Calculated properties

crystal & symmetry & system & functional & result \\
\hline
D019 ZrNi$_3$ & P6$_3$/mmc, No. 194 & one nickel and one zirconium atom with their lattice sites swapped, charge: 0 & r²SCAN & energy required to interchange two atoms on nearby lattice sites 3.64 eV \\
Cu$_3$Sn & Cmcm, No. 63 & (010) slab, terminated by Sn over Cu, 2 Cu, 2 Cu, Cu, Sn, Sn and Cu and, on the other side, terminated by Sn over Cu, 2 Cu, 2 Cu and Cu & r²SCAN & surface energy averaged over both terminations 0.91 J/m2; average isotropic surface stress (positive = tensile) 2.7 N/m \\
La$_2$ZrS$_5$ & Pnma, No. 62 & (001) slab, terminated by 3 S over S, Zr, La$_2$S, La$_2$S, Zr, S, 3 S and 2 S & r²SCAN & outward shift δz of outer S atoms with respect to mid-slab 0.06 Å \\
ordered BeTe$_{0.6}$Se$_{0.4}$ & I$\bar{4}$m2, No. 119 & native selenium interstitial & r2SCAN with HSE06 band edges & charge-state transition level (0/-2) referenced to the VBM 2.52 eV; charge-state transition level (0/-2) under the CBM 0.14 eV \\